Formula, Symmetry, Functional, E_form [eV atom⁻¹]
ordered Na0.5Li0.5Se, "P63/mmc, #194", LDA, -0.89